BaRh$_{2}$Pb$_{2}$ in I4/mmm, (001) slab | GGA-PBE | work function 2.35 eV
BaNiN in P4$_{2}$/mmc, (100) slab | r2SCAN+rVV10 | work function 2.18 eV
ThGeS in P$\bar{3}$m1, (0001) slab | r2SCAN+rVV10 | work function 4.86 eV
La$_{2}$Pd$_{2}$Cd in P4/mbm, (100) slab | r2SCAN meta-GGA | work function 3.43 eV